{"formula": "InAlO3", "sg": "P63/mmc", "case": "temperature: 300, grain: 20, mass of: In, mass: 69.7", "xc": "Boltzmann equation in PET-MAD, on a structure that the potential relaxed and DFT didn't, with In's mass set to 69.7", "direction-averaged lattice thermal conductivity κ_lat at 300 K from the phonon BTE with a machine learning potential and one element's atomic mass altered [W/(m K)]": 33.00, "largest eigenvalue of the κl tensor at 300 K (Peierls–Boltzmann equation, machine-learned force field, mass of one species rescaled) [W/(m K)]": 36.22, "Boltzmann-transport lattice thermal conductivity κl along the poorest-conducting direction at 300 K from a machine-learned force field after mass substitution on one element [W/(m K)]": 26.55, "ratio of maximum to minimum directional lattice thermal conductivity at 300 K from the Boltzmann transport equation with a machine learning potential and a modified atomic mass for one element": 1.36, "isotopically pure κ_lat at 300 K (orientational average, phonon BTE, machine-learned force field, mass substitution on one element) [W/(m K)]": 33.07, "average phonon linewidth-to-frequency ratio at 300 K from the Boltzmann transport equation using a machine-learned potential with the mass of one element altered [%]": 1.01}
{"formula": "Lu2CaO4", "sg": "Fd-3m, #227", "case": "temperature: 300, mass of: Ca, mass: 112.0", "xc": "Boltzmann equation in PET-MAD, on a structure that the potential relaxed and DFT didn't, with Ca's mass set to 112", "direction-averaged lattice thermal conductivity κ_lat at 300 K from the phonon BTE with a machine learning potential and one element's atomic mass altered [W/(m K)]": 12.31, "largest eigenvalue of the κl tensor at 300 K (Peierls–Boltzmann equation, machine-learned force field, mass of one species rescaled) [W/(m K)]": 12.31, "Boltzmann-transport lattice thermal conductivity κl along the poorest-conducting direction at 300 K from a machine-learned force field after mass substitution on one element [W/(m K)]": 12.31, "ratio of maximum to minimum directional lattice thermal conductivity at 300 K from the Boltzmann transport equation with a machine learning potential and a modified atomic mass for one element": 1.00, "isotopically pure κ_lat at 300 K (orientational average, phonon BTE, machine-learned force field, mass substitution on one element) [W/(m K)]": 12.42, "average phonon linewidth-to-frequency ratio at 300 K from the Boltzmann transport equation using a machine-learned potential with the mass of one element altered [%]": 1.74}
{"formula": "SnHfO4", "sg": "Cmmm, #65", "case": "temperature: 300, mass of: Sn, mass: 178.5", "xc": "Boltzmann equation in PET-MAD, on a structure that the potential relaxed and DFT didn't, with Sn's mass set to 178.5", "direction-averaged lattice thermal conductivity κ_lat at 300 K from the phonon BTE with a machine learning potential and one element's atomic mass altered [W/(m K)]": 33.59, "largest eigenvalue of the κl tensor at 300 K (Peierls–Boltzmann equation, machine-learned force field, mass of one species rescaled) [W/(m K)]": 44.26, "Boltzmann-transport lattice thermal conductivity κl along the poorest-conducting direction at 300 K from a machine-learned force field after mass substitution on one element [W/(m K)]": 27.71, "ratio of maximum to minimum directional lattice thermal conductivity at 300 K from the Boltzmann transport equation with a machine learning potential and a modified atomic mass for one element": 1.60, "isotopically pure κ_lat at 300 K (orientational average, phonon BTE, machine-learned force field, mass substitution on one element) [W/(m K)]": 34.62, "average phonon linewidth-to-frequency ratio at 300 K from the Boltzmann transport equation using a machine-learned potential with the mass of one element altered [%]": 1.03}
{"formula": "MgS", "sg": "P42/mnm", "case": "temperature: 300, mass of: Mg, mass: 54.9", "xc": "Boltzmann equation in PET-MAD, on a structure that the potential relaxed and DFT didn't, with Mg's mass set to 54.9", "direction-averaged lattice thermal conductivity κ_lat at 300 K from the phonon BTE with a machine learning potential and one element's atomic mass altered [W/(m K)]": 15.20, "largest eigenvalue of the κl tensor at 300 K (Peierls–Boltzmann equation, machine-learned force field, mass of one species rescaled) [W/(m K)]": 18.25, "Boltzmann-transport lattice thermal conductivity κl along the poorest-conducting direction at 300 K from a machine-learned force field after mass substitution on one element [W/(m K)]": 13.68, "ratio of maximum to minimum directional lattice thermal conductivity at 300 K from the Boltzmann transport equation with a machine learning potential and a modified atomic mass for one element": 1.33, "isotopically pure κ_lat at 300 K (orientational average, phonon BTE, machine-learned force field, mass substitution on one element) [W/(m K)]": 16.03, "average phonon linewidth-to-frequency ratio at 300 K from the Boltzmann transport equation using a machine-learned potential with the mass of one element altered [%]": 1.12}
{"formula": "MgRhIrS4", "sg": "Imma", "case": "temperature: 300, mass of: Rh, mass: 192.2", "xc": "Boltzmann equation in PET-MAD, on a structure that the potential relaxed and DFT didn't, with Rh's mass set to 192.2", "direction-averaged lattice thermal conductivity κ_lat at 300 K from the phonon BTE with a machine learning potential and one element's atomic mass altered [W/(m K)]": 18.59, "largest eigenvalue of the κl tensor at 300 K (Peierls–Boltzmann equation, machine-learned force field, mass of one species rescaled) [W/(m K)]": 19.24, "Boltzmann-transport lattice thermal conductivity κl along the poorest-conducting direction at 300 K from a machine-learned force field after mass substitution on one element [W/(m K)]": 18.04, "ratio of maximum to minimum directional lattice thermal conductivity at 300 K from the Boltzmann transport equation with a machine learning potential and a modified atomic mass for one element": 1.07, "isotopically pure κ_lat at 300 K (orientational average, phonon BTE, machine-learned force field, mass substitution on one element) [W/(m K)]": 18.72, "average phonon linewidth-to-frequency ratio at 300 K from the Boltzmann transport equation using a machine-learned potential with the mass of one element altered [%]": 0.53}
{"formula": "TiRu2Ge", "sg": "Fm-3m, #225", "case": "temperature: 300, mass of: Ti, mass: 91.2", "xc": "Boltzmann equation in PET-MAD, on a structure that the potential relaxed and DFT didn't, with Ti's mass set to 91.2", "direction-averaged lattice thermal conductivity κ_lat at 300 K from the phonon BTE with a machine learning potential and one element's atomic mass altered [W/(m K)]": 33.67, "largest eigenvalue of the κl tensor at 300 K (Peierls–Boltzmann equation, machine-learned force field, mass of one species rescaled) [W/(m K)]": 33.67, "Boltzmann-transport lattice thermal conductivity κl along the poorest-conducting direction at 300 K from a machine-learned force field after mass substitution on one element [W/(m K)]": 33.67, "ratio of maximum to minimum directional lattice thermal conductivity at 300 K from the Boltzmann transport equation with a machine learning potential and a modified atomic mass for one element": 1.00, "isotopically pure κ_lat at 300 K (orientational average, phonon BTE, machine-learned force field, mass substitution on one element) [W/(m K)]": 43.95, "average phonon linewidth-to-frequency ratio at 300 K from the Boltzmann transport equation using a machine-learned potential with the mass of one element altered [%]": 0.26}
{"formula": "IrCuO2", "sg": "P6_3/mmc, #194", "case": "temperature: 300, grain: 50, mass of: Ir, mass: 103.0", "xc": "Boltzmann equation in PET-MAD, on a structure that the potential relaxed and DFT didn't, with Ir's mass set to 103", "direction-averaged lattice thermal conductivity κ_lat at 300 K from the phonon BTE with a machine learning potential and one element's atomic mass altered [W/(m K)]": 27.54, "largest eigenvalue of the κl tensor at 300 K (Peierls–Boltzmann equation, machine-learned force field, mass of one species rescaled) [W/(m K)]": 28.69, "Boltzmann-transport lattice thermal conductivity κl along the poorest-conducting direction at 300 K from a machine-learned force field after mass substitution on one element [W/(m K)]": 25.25, "ratio of maximum to minimum directional lattice thermal conductivity at 300 K from the Boltzmann transport equation with a machine learning potential and a modified atomic mass for one element": 1.14, "isotopically pure κ_lat at 300 K (orientational average, phonon BTE, machine-learned force field, mass substitution on one element) [W/(m K)]": 27.92, "average phonon linewidth-to-frequency ratio at 300 K from the Boltzmann transport equation using a machine-learned potential with the mass of one element altered [%]": 2.39}
{"formula": "SnGa2ZnN4", "sg": "I-42m, #121", "case": "temperature: 300, mass of: Sn, mass: 72.6", "xc": "Boltzmann equation in PET-MAD, on a structure that the potential relaxed and DFT didn't, with Sn's mass set to 72.6", "direction-averaged lattice thermal conductivity κ_lat at 300 K from the phonon BTE with a machine learning potential and one element's atomic mass altered [W/(m K)]": 80.72, "largest eigenvalue of the κl tensor at 300 K (Peierls–Boltzmann equation, machine-learned force field, mass of one species rescaled) [W/(m K)]": 80.98, "Boltzmann-transport lattice thermal conductivity κl along the poorest-conducting direction at 300 K from a machine-learned force field after mass substitution on one element [W/(m K)]": 80.19, "ratio of maximum to minimum directional lattice thermal conductivity at 300 K from the Boltzmann transport equation with a machine learning potential and a modified atomic mass for one element": 1.01, "isotopically pure κ_lat at 300 K (orientational average, phonon BTE, machine-learned force field, mass substitution on one element) [W/(m K)]": 90.61, "average phonon linewidth-to-frequency ratio at 300 K from the Boltzmann transport equation using a machine-learned potential with the mass of one element altered [%]": 0.35}
{"formula": "Mg4YNaSe6", "sg": "P-3m1, #164", "case": "temperature: 300, mass of: Na, mass: 39.1", "xc": "Boltzmann equation in PET-MAD, on a structure that the potential relaxed and DFT didn't, with Na's mass set to 39.1", "direction-averaged lattice thermal conductivity κ_lat at 300 K from the phonon BTE with a machine learning potential and one element's atomic mass altered [W/(m K)]": 5.80, "largest eigenvalue of the κl tensor at 300 K (Peierls–Boltzmann equation, machine-learned force field, mass of one species rescaled) [W/(m K)]": 7.48, "Boltzmann-transport lattice thermal conductivity κl along the poorest-conducting direction at 300 K from a machine-learned force field after mass substitution on one element [W/(m K)]": 2.45, "ratio of maximum to minimum directional lattice thermal conductivity at 300 K from the Boltzmann transport equation with a machine learning potential and a modified atomic mass for one element": 3.05, "isotopically pure κ_lat at 300 K (orientational average, phonon BTE, machine-learned force field, mass substitution on one element) [W/(m K)]": 6.10, "average phonon linewidth-to-frequency ratio at 300 K from the Boltzmann transport equation using a machine-learned potential with the mass of one element altered [%]": 1.20}
{"formula": "CaMgZnSbAs", "sg": "P3m1", "case": "temperature: 300, mass of: Ca, mass: 24.3", "xc": "Boltzmann equation in PET-MAD, on a structure that the potential relaxed and DFT didn't, with Ca's mass set to 24.3", "direction-averaged lattice thermal conductivity κ_lat at 300 K from the phonon BTE with a machine learning potential and one element's atomic mass altered [W/(m K)]": 3.43, "largest eigenvalue of the κl tensor at 300 K (Peierls–Boltzmann equation, machine-learned force field, mass of one species rescaled) [W/(m K)]": 3.97, "Boltzmann-transport lattice thermal conductivity κl along the poorest-conducting direction at 300 K from a machine-learned force field after mass substitution on one element [W/(m K)]": 2.35, "ratio of maximum to minimum directional lattice thermal conductivity at 300 K from the Boltzmann transport equation with a machine learning potential and a modified atomic mass for one element": 1.69, "isotopically pure κ_lat at 300 K (orientational average, phonon BTE, machine-learned force field, mass substitution on one element) [W/(m K)]": 3.47, "average phonon linewidth-to-frequency ratio at 300 K from the Boltzmann transport equation using a machine-learned potential with the mass of one element altered [%]": 1.94}
{"formula": "Zn3Li2Ge3O4N4", "sg": "P-4, #81", "case": "temperature: 300, mass of: Li, mass: 69.0", "xc": "Boltzmann equation in PET-MAD, on a structure that the potential relaxed and DFT didn't, with Li's mass set to 69", "direction-averaged lattice thermal conductivity κ_lat at 300 K from the phonon BTE with a machine learning potential and one element's atomic mass altered [W/(m K)]": 15.13, "largest eigenvalue of the κl tensor at 300 K (Peierls–Boltzmann equation, machine-learned force field, mass of one species rescaled) [W/(m K)]": 17.96, "Boltzmann-transport lattice thermal conductivity κl along the poorest-conducting direction at 300 K from a machine-learned force field after mass substitution on one element [W/(m K)]": 9.47, "ratio of maximum to minimum directional lattice thermal conductivity at 300 K from the Boltzmann transport equation with a machine learning potential and a modified atomic mass for one element": 1.90, "isotopically pure κ_lat at 300 K (orientational average, phonon BTE, machine-learned force field, mass substitution on one element) [W/(m K)]": 16.28, "average phonon linewidth-to-frequency ratio at 300 K from the Boltzmann transport equation using a machine-learned potential with the mass of one element altered [%]": 1.03}